Compound, Symmetry, System, measured, Theory, Remark, Valence band maximum below the vacuum level [eV]
HfNb₂O₆(001) surface, P4₂/mnm, slab thickness = 4.5 Å, -, HSE06 hybrid DFT, -, 5.56
MoSSe, P3̄m1, "sheet, 1 monolayer", -, r2SCAN+rVV10, doubtful, 6.21
SSeSn, P3m1, "sheet, number of layers: 5", -, PBE+D3(BJ), doubtful, 6.36
Ge₅S₃Se₅Sn₃, Pm, "sheet, 1 monolayer", -, HSE06@PBE, doubtful, 4.92
β-cristobalite O₂Si(110) surface, I4̄2d, slab thickness = 8.8 Å, O2Si (amorphous): ionisation energy = 9.4 eV, DFT (PBEsol), -, 8.18
AlGa₂In₃S₃Se₃, Cm, "sheet, number of layers: 2", -, PBE+D3(BJ), doubtful, 5.04
P₄Sr₃(010) surface, Fdd2, slab thickness = 12.9 Å, -, PBE0@PBE, -, 3.96
ordered Sn₀.₅Ge₀.₅Se, Pmc2₁, "sheet, number of layers: 3", -, rVV10, doubtful, 4.99
Al₃AsP₂(112̄0) surface, P3m1, slab thickness = 9.8 Å, -, DFT-LDA, -, 5.73
AsKMg(100) surface, P4/nmm, slab thickness = 9.2 Å, -, RPBE, -, 3.11
ordered Sc₀.₇₅Al₀.₂₅N(112̄0) surface, R3̄m, slab thickness = 6.2 Å, -, DFT (PBEsol), -, 3.70
wurtzite AsGa(112̄0) surface, P6₃mc, slab thickness = 12.0 Å, AsGa (F-43m): ionisation energy = 5.56 eV, DFT (PBE), -, 5.00
MoSTe, -, sheet, -, DFT (PBE), doubtful, 4.32
LaNaTe₂(101̄0) surface, R3̄m, slab thickness = 5.3 Å, -, vdW-DF-C09, -, 4.39
LaAlTe3, I-4m2, "(100) surface, 8.8 Å film", -, DFT (PBEsol), -, 5.61
Cu₃InO₂(0001) surface, R3̄m, slab thickness = 6.5 Å, -, PBEsol+D3(BJ), -, 4.78